Formula; System; Functional; Remark; Bond length O-Al [Å]
amorphous Al2O3 with 7.2 OH per nm²; "surface O atom (bonded to 2 Al; 4.9 Å below the adsorbate-free surface's top heavy atom) beside reacted MoF6 (split into F5MoO (with O from the slab, with no bond to the surface) and F (on Al)), coverage 0.90 per nm²"; r2SCAN+rVV10; "one small patch, and a learned potential made the glass; the surface is metastable, as it has a lower form; includes a rearrangement of the slab; other products may be lower"; 1.70